Crystal; Space group; System; Functional; Quadrupole coupling eQVzz/h of ²⁷Al [MHz]; Net spin on the atom (in its Voronoi cell) [electrons]
alpha-Al2O3; R-3c; C on O's site next to F on O's site, charge 0, spin 1/2, about C1 symmetry, nucleus: Al with 4 O at 1.79 to 1.98 Å and 1 C at 1.93 Å, 1.93 Å from the atom with the most spin; r2SCAN on HSE06 geometries; -13.9; 0.017
wurtzite AlN; P63mc; Sc on Al's site next to interstitial N, charge +1, spin 1, about Cs symmetry, nucleus: Al with 4 N at 1.83 to 1.86 Å, 1.83 Å from the atom with the most spin; r2SCAN on HSE06 geometries; 10.8; 0.029